## HZO [#7], H-C pair (H_{i}–C_{O}), 2Hf+1Zr-coordinated O site (mean 2.11 Å), net spin polarization 1 μB in the 0 charge state and 0 μB in the -1 charge state, -1 state taken in its metastable configuration
HISS results
remark: one charge is never the lowest (negative U); such barriers missed their lab check, and real ones can be far lower
classical capture barrier from the configuration-coordinate curves (electron capture at charge 0): 0.93 eV
Marcus capture barrier (electron capture at charge 0): 0.70 eV